HfBiSb in P4/nmm, No. 129 by r2SCAN+rVV10 -> net moment 0.00 μB per atom
CrO2 in Pnma by DFT (r2SCAN) -> net moment 0.67 μB per atom [experimental value: CrO2 (rutile, P42/mnm): saturation moment per atom = 0.67 μB (0 K)]
LiSi3B in Pnma, No. 62 by DFT (r2SCAN) -> net moment 0.00 μB per atom
Cu2ZnSiSeS3 in Cm, No. 8 by hybrid DFT (HSE06) -> net moment 0.00 μB per atom
MgTi2N3 in C2/m, No. 12 by DFT (r2SCAN) -> net moment 0.00 μB per atom
Al5O3N3 in Pmm2, No. 25 by DFT (r2SCAN) -> net moment 0.00 μB per atom
cuprous selenide (Cu2Se) in P4212, No. 90 by r2SCAN+rVV10 -> net moment 0.00 μB per atom
Zn2CoS3 in I-4m2, No. 119 by r2SCAN+rVV10 -> net moment 0.00 μB per atom
TiSnO3 in R3m by r2SCAN+rVV10 -> net moment 0.00 μB per atom
TaVO4 in I41md by r2SCAN+U+rVV10 -> net moment 0.33 μB per atom
ZnZr2WO8 in I-42m, No. 121 by DFT (PBEsol) -> net moment 0.00 μB per atom
YSbSe in P4/nmm, No. 129 by DFT (r2SCAN) -> net moment 0.00 μB per atom
Ru2OCl6 in C2/m, No. 12 by HSE06+D3 -> net moment 0.00 μB per atom
IrSiTe in Pbca, No. 61 by HSEsol -> net moment 0.00 μB per atom
BaBiCuTe3 in Pnma, No. 62 by hybrid DFT (HSE06) -> net moment 0.00 μB per atom
GeSiS4 in I-4 by r2SCAN+rVV10 -> net moment 0.00 μB per atom